Computed values

crystal & space group & system & theory & electron affinity [eV] \\
\hline
orthorhombic GaB$_{2}$As$_{2}$Sb (100) surface & Imm2, orthorhombic & 7.1 Å film & r2SCAN+SOC & 4.38 \\